MgYScAu2 (I-4m2) by HSE06 -> calculated band-gap energy 0.00 eV
Al1 Cu1 Ru1 (P4/nmm) by SevenNet-0 (machine-learned potential) -> formation energy -0.37 eV per atom